Calculated properties

r2SCAN meta-GGA gives interstitial O near the interface of amorphous Al2O3 on amorphous InGaZnO4 (4.1 Å into the amorphous InGaZnO4 from interface 2, bonded to 1 Ga + 1 O + 1 Zn at charge 0, bonded to 1 Al + 2 In + 1 Zn at charge -2) (remark: one site in one model; a metastable level in HSE06; includes a wider rearrangement of the stack; not converged with the cell's size; its depth differs with its charge; the same calculation in HSE06 missed its lab check) a thermodynamic charge-state transition energy (-1/-2) measured from the valence band top of amorphous InGaZnO4 of 0.35 eV.

HISS gives N on O's site with added H near the interface of amorphous SiO2 on amorphous InGaZnO4 (3.0 Å into the amorphous InGaZnO4 from interface 1) (remark: one site in one model; a metastable level in HSE06; the glass itself may hold the carrier; the passivant doesn't stay bonded at the defect; includes a wider rearrangement of the stack; an unsure charge correction; the same calculation in HSE06 missed its lab check) a thermodynamic charge-state transition energy (+6/+5) measured from the valence band top of amorphous InGaZnO4 of 3.10 eV.